Simulation summary

## tetragonal HfTi2Rh3 (space group P4/mmm, no. 123)
r2SCAN results
R at λ = 450 nm: 46 %
R at λ = 550 nm: 49 %
R at λ = 633 nm: 52 %
R at λ = 650 nm: 53 %

## monoclinic CuAlTeSe (space group Cc, no. 9)
r2SCAN results
3d orbital population per Cu atom (occupied states): 9.8
copper 3d band centre (filled states only, valence band top at zero): -1.84 eV
3p orbital population per Al atom (occupied states): 1.7
5s orbital population per Te atom (occupied states): 1.7
tellurium 5s band centre (filled states only, valence band top at zero): -11.76 eV
5p orbital population per Te atom (occupied states): 4.5

## tetragonal Sr2CaPd3As4 (space group P-4m2, no. 115)
r2SCAN results
crystal density: 6.34 g/cm3

## monoclinic TiSn6F16 (space group C2/c, no. 15)
r2SCAN+rVV10 results
electron effective mass along c: 37 m0

## triclinic C12H9N3O2S (space group P-1, no. 2)
r2SCAN+rVV10 results
electron effective mass for density of states calculations: 8.3 m0
effective conduction band density of states (300 K): 6e+20 cm^-3
energy of the next conduction band above the lowest one: 0.11 eV
effective mass (holes): 21 m0
m*_DOS,h: 15 m0
N_v at 300 K: 1.4e+21 cm^-3

## ScRhP (space group P21/m)
r2SCAN results
atomic volume: 15.1 Å³ per atom

## tetragonal La5Ag2Bi (space group I4/mcm, no. 140)
r2SCAN results
total spin mag. moment incl. SO coupling: 0.53 μB per formula unit

## C7H4EuO5P (space group Pna21)
r2SCAN+rVV10 results
site-resolved magnetic moment (Eu): 5.94 Bohr magnetons

## Zr2Cu4Zn5 (space group Fmmm)
r2SCAN results
ρλ along the worst axis: 45.1 ×10⁻¹⁶ Ω m²

## orthorhombic Sr3Ni6As2P4 (space group Immm, no. 71)
r2SCAN results
avg. Bader charge (Sr): 1.42 e
avg. Bader charge (Ni): 0.06 e
avg. Bader charge (As): -0.72 e
avg. Bader charge (P): -0.79 e

## hexagonal YRhSn (space group P-62m, no. 189)
r2SCAN results
density of states at the Fermi level with spin-orbit coupling: 0.58 per eV per atom

## tetragonal CaPt2GaGe (space group P4/nmm, no. 129)
r2SCAN results
avg. Bader charge (Ca): 1.46 e
avg. Bader charge (Pt): -1.16 e
avg. Bader charge (Ga): 0.47 e
avg. Bader charge (Ge): 0.39 e

## monoclinic Ho(C2O4)F·4H2O (space group C2/c, no. 15)
r2SCAN+rVV10 results
2p orbital population per O atom (occupied states): 4.8
oxygen 2p band centre (filled states only, valence band top at zero): -3.13 eV
2p orbital population per F atom (occupied states): 5.6
fluorine 2p band centre (filled states only, valence band top at zero): -2.76 eV

## FeGa4Al (space group I4/mcm)
r2SCAN results
plasma frequency ω_p: 3.98 eV
r.m.s. Fermi speed: 5.49 ×10⁵ m/s
product of resistivity and mean free path: 18.8 ×10⁻¹⁶ Ω m²
min. plasma freq.: 3.50 eV
Drude plasma energy (maximum over directions): 4.81 eV
product of bulk resistivity and mean free path (ρ_0λ) along the optimal axis: 14.3 ×10⁻¹⁶ Ω m²

## tetragonal LaYIn6 (space group P4/mmm, no. 123)
r2SCAN results
⟨ε_2^inter⟩ (800–2500 nm): 37

## Nb2MoB6 (space group P6/mmm)
r2SCAN results
orbital-resolved DOS at E_F for Nb 4d (eV⁻¹ per Nb atom): 0.60
orbital-resolved DOS at E_F for Mo 4d (eV⁻¹ per Mo atom): 1.02
orbital-resolved DOS at E_F for B 2p (eV⁻¹ per B atom): 0.10

## trigonal HfTiN (space group P3m1, no. 156)
r2SCAN results
absolute value of the nuclear quadrupole coupling constant of titanium: 8.99 MHz
max. NQR freq. (Ti): 1.93 MHz
electric field gradient V_zz at N: -0.16 ×10²¹ V/m²
(V_xx − V_yy)/V_zz at the N site: 0.00
absolute value of the nuclear quadrupole coupling constant of nitrogen: 0.081 MHz
max. NQR freq. (N): 0.061 MHz

## monoclinic Y6As5Se (space group C2/m, no. 12)
r2SCAN results
electronic DOS at the Fermi energy: 0.17 per eV per atom

## triclinic CsCuFeF6 (space group P1, no. 1)
HSE06 results
calculated band gap: 4.02 eV

## tetragonal Na2MgGeSe4 (space group I-42m, no. 121)
r2SCAN results
in-plane (ab) electron effective mass: 0.49 m0
electron effective mass along c: 0.52 m0

## rhombohedral SrIr3Si7 (space group R-3c, no. 167)
r2SCAN results
real part of the dielectric constant at a wavelength of 633 nm: 16
imaginary permittivity ε″ at 633 nm: 14

## triclinic Zr2Te4O11Cl2 (space group P-1, no. 2)
r2SCAN+rVV10 results
avg. Bader charge (Zr): 2.76 e
avg. Bader charge (Te): 2.41 e
avg. Bader charge (Cl): -0.69 e
avg. Bader charge (O): -1.26 e

## cubic YScRhCu (space group F-43m, no. 216)
r2SCAN results
4d orbital population per Y atom (occupied states): 2.3
barycentre of the filled part of the Y 4d band referenced to the Fermi energy: -2.41 eV
3d orbital population per Sc atom (occupied states): 1.7
barycentre of the filled part of the Sc 3d band referenced to the Fermi energy: -2.08 eV
4d orbital population per Rh atom (occupied states): 8.4
barycentre of the filled part of the Rh 4d band referenced to the Fermi energy: -2.58 eV

## rhombohedral Nb3V8Pt (space group R3m, no. 160)
r2SCAN results
G: 71.7 GPa
E: 192 GPa
Poisson's ratio: 0.34
crystal density: 8.29 g/cm3
bulk modulus B: 200 GPa
A_U: 0.01

## Bi2GeO5 (space group C2/c)
r2SCAN results
closest Ge–O contact distance: 1.75 Å
closest Bi–O contact distance: 2.21 Å

## triclinic C17H16OS (space group P-1, no. 2)
r2SCAN+rVV10 shifted to the HSE06 gap results
principal index of refraction at λ = 589 nm with vibration direction 28° from c: 1.74
refractive index at 589 nm for light polarized at 47° to b: 1.78
589 nm refractive index along an indicatrix axis inclined at 43° to a: 1.92

## orthorhombic AuGa (space group Pnma, no. 62)
r2SCAN results
electronic DOS at the Fermi energy: 0.24 per eV per atom

## NaAg2 (space group Fd-3m)
r2SCAN results
electronic DOS at the Fermi energy: 0.27 per eV per atom

## tetragonal BaIrGe3 (space group I4mm, no. 107)
r2SCAN results
density of states at the Fermi level with spin-orbit coupling: 0.36 per eV per atom

## tetragonal Rh2MoAl (space group P4/mmm, no. 123)
r2SCAN results
single-crystal elastic constant C11: 483 GPa
single-crystal elastic constant C12: 106 GPa
single-crystal elastic constant C13: 177 GPa
single-crystal elastic constant C33: 385 GPa
single-crystal elastic constant C44: 173 GPa
single-crystal elastic constant C66: 113 GPa

## tetragonal SmCuOTe (space group P4/nmm, no. 129)
r2SCAN results
closest Sm–O contact distance: 2.32 Å
closest Cu–Te contact distance: 2.65 Å

## C9H7ClN2O2 (space group P-1)
HSE06 results
calculated minimum direct energy gap: 2.54 eV
calculated E_g (with SOC): 2.34 eV